When a (11-20) slab of SnZr4C2Sb (space group P-6m2) (8.4 Å thick film) is calculated with HSE06 hybrid DFT, the calculated band-gap energy is 0.00 eV. When a (1 0 0) slab of FeRu3Sc4 (space group I4/mmm) (11.2 Å thick film) is calculated with DFT (PBEsol), the calculated band-gap energy is 0.00 eV. When a neutral W-site vacancy (site 1 of 2) in MoW2NbS8 (space group Pmm2) (periodic cell with 24 atoms) is calculated with r²SCAN+D3(BJ), the average outward displacement of the defect's nearest neighbors is 0.041 angstrom and the largest host-atom relaxation distance is 0.116 angstrom. We ran HSE06 hybrid DFT on a (11-20)-oriented film of Gd2O3 (~7 Å thick, outermost Gd replaced by La) and found that its ionisation energy is 4.51 eV. We ran DFT (PBEsol) on a (0 1 0) slab of CrSnAgSe3 (space group Cmcm) (14.4 Å thick film) and found that its density of states N(E) averaged over approximately E_F ± 0.2 eV is 0.215 states/eV per atom, its spin polarization around the Fermi energy is 92.23 % and its highest spin moment of any atom is 2.901 Bohr magnetons. When neutral antisite Ge on the Tl sublattice in MnTl2GeCl6 (space group R-3) (periodic cell with 30 atoms) is calculated with HSE06 hybrid DFT (remark: not the ground state; doubtful), the calculated width of the largest electronic gap close to E_F is 1.352 eV. When Hg substituting for B in BaSb2B2O7 (space group R32) (1 in 6) is calculated with DSH, the calculated energy of the lowest unoccupied state relative to the highest occupied state is 2.280 eV, the net spin magnetisation per cell is 1 Bohr magnetons and the highest spin moment of any atom is 0.211 Bohr magnetons. When ordered Ba0.5Sr0.5Ag4Zn (space group P-6m2) is calculated with HSE06 hybrid DFT, the density of states N(E) averaged over approximately E_F ± 0.4 eV is 0.328 states/eV per atom, the Voigt–Reuss–Hill shear modulus is 22.00 GPa, the isotropic Young's modulus in the Voigt–Reuss–Hill (VRH) scheme is 58.31 GPa, the C11 is 83.42 GPa, the C12 is 36.44 GPa and the C13 is 41.48 GPa. When GaKSe2 (space group C2/c) is calculated with r2SCAN meta-GGA, the mean atomic volume is 30.3 Å^3/atom. When Mg substituting for Sn in chalcopyrite CdSnP2 (space group I-42d) (1 in 8) is calculated with r2SCAN meta-GGA, the substitution energy is 0.78 eV. When Sn2GeTeSe3 (space group Cm) is calculated with DFT (PBEsol), the mean atomic volume is 26.2 Å^3/atom. When K2IrO4 (space group C2/m) is calculated with DFT (PBEsol), the net magnetic moment μ is 0.14 μ_B/atom.